| Compound | Symmetry | Case | Theory | Remark | Result | measured |
|---|---|---|---|---|---|---|
| Fe2Pt3Pd2 | C2/m | - | HSE06 | - | formation energy -0.3 eV/atom | - |
| CaLa5S8 | I-4 | - | PBEsol | - | formation energy -2.3 eV/atom | - |
| rhombohedral Se | R-3 | at 1.5 GPa | HSE06+D3 | - | lattice constant c 4.394 Å; density 5.063 g/cm³; change in volume -12.60 % | Se (rhombohedral Se6 (cyclohexaselenium), R-3) at ambient pressure: density = 4.71 g/cm³ (293 K, X-ray density, X-ray diffraction); Se (rhombohedral, R-3) at ambient pressure: a = 11.36, c = 4.43 Å |
| Nb4FeIr3 | I4/mmm | - | SevenNet-0 (machine-learned potential) | without LO-TO splitting | highest zone-center phonon frequency 178 cm-1 | - |
| ZnHg₂Cd₃Te₆ | #8 | -1.5% (001) biaxial strain | HSE06 | - | theoretical smallest direct gap 0.981 eV | - |
| Pt₇Ti | #187 | - | EAM (force field) | - | volume 15 Å³/atom | - |
| cubic MgKCl₃ | - | - | SCAN+rVV10 | - | theoretical smallest direct gap 5.866 eV | - |
| Ag2Al2SeS3 | C2 | - | r2SCAN | - | shear modulus (Hill average) 19.45 GPa; Young's modulus (Hill average) 53.21 GPa; Poisson's ratio (Hill average) 0.368; longitudinal speed of sound in a polycrystal 4.707 km/s; transverse speed of sound in a polycrystal 2.150 km/s | - |